First-principles data

crystal & space group & system & method & remark & theoretical band gap [eV] & observed \\
\hline
TiPdZnAl(110) slab & F-43m & t_film = 4.4 Å & hybrid DFT (HSE06) & - & 0.0 & - \\
BaBi5(100) slab & Immm & t_film = 5.1 Å & hybrid DFT (HSE06) & - & 0.0 & - \\
ordered Mg0.5Zn0.5Se(010) slab & Pmc2_1 & t_film = 21.3 Å & r2SCAN+D3(BJ)+SOC & - & 2.5 & - \\
Ti4PdS8(001) slab & I-4m2 & t_film = 9.9 Å & TM & - & 0.0 & - \\
YZn3 & - & (001)-oriented film, roughly 10 angstroms thick & optB88-vdW & - & 0.0 & - \\
ordered CsI1.5Br0.5 & Cm & - & CAM-B3LYP & doubtful: the step to a band edge, which was taken from another method's bands, may not hold here & 5.4 & - \\
LaAu2 & Imma & (110) surface, 7.8 Å film & DFT-PBEsol & - & 0.0 & - \\
ThCuPO & P4/nmm & - & hybrid DFT (HSE06) & - & 0.0 & - \\
ordered Mg0.5Zn0.5O(100) slab & Pmma & t_film = 10.6 Å & hybrid DFT (HSE06) & - & 3.9 & Mg0.5Zn0.5O (alloy): band gap 4.5 eV (film, metastable solid solution) \\
CuHg2BSe4 & C2 & - & M05 & - & 1.8 & - \\
SrCo2PAs(100) slab & I4mm & t_film = 5.7 Å & hybrid DFT (HSE06) & - & 0.0 & - \\
Sc4RhNi2 & R-3m & - & DFT (LDA) & - & 0.0 & - \\
Zr2PdZn2 & P4/mbm & (101) surface, 10.0 Å film & vdW-DF-C09 & - & 0.0 & - \\
Ni2Si(111) slab & Fm-3m & t_film = 12.1 Å & DFT-PBEsol & - & 0.0 & bulk Ni2Si (Pnma): band gap 0 eV (metallic, no gap) \\
LuTlPo2(11-20) slab & R-3m & t_film = 13.2 Å & hybrid DFT (HSE06) & - & 1.4 & - \\
SrGe2O5 & P-1 & - & GW (G0W0@r2SCAN) & - & 4.9 & - \\